Simulation summary

With DFT-r2SCAN, we obtain for Cu_Pd in Pt5Pd3 (space group #166) (1 in 12) a ΔE_sub of -0.41 eV.